hybrid DFT (HSE06) predicts that As on N's site next to a vacancy of N in wurtzite GaN (space group P63mc) (charge 0, spin 1/2, about Cs symmetry, nucleus: As with 4 Ga at 2.27 to 2.31 Å, part of the defect, 3.56 Å from the atom with the most spin) (remark: the isotropic part lacks core polarization; in a test radical the isotropic part was over 25% off the all-electron value) has a principal ⁷⁵As hyperfine value (smallest in size) of -19.3 MHz, a principal ⁷⁵As hyperfine value (middle in size) of -19.7 MHz and a principal ⁷⁵As hyperfine value (largest in size) of -24.3 MHz. hybrid DFT (HSE06) predicts that a native As interstitial in zincblende GaAs (charge 0, spin 1/2, about Cs symmetry, nucleus: As with 1 As at 2.38 Å and 3 Ga at 2.38 to 2.59 Å, part of the defect, 2.38 Å from the atom with the most spin) (remark: the isotropic part lacks core polarization; in a test radical the isotropic part was over 25% off the all-electron value) has a principal ⁷⁵As hyperfine value (smallest in size) of -108 MHz, a principal ⁷⁵As hyperfine value (middle in size) of -116 MHz and a principal ⁷⁵As hyperfine value (largest in size) of 151 MHz.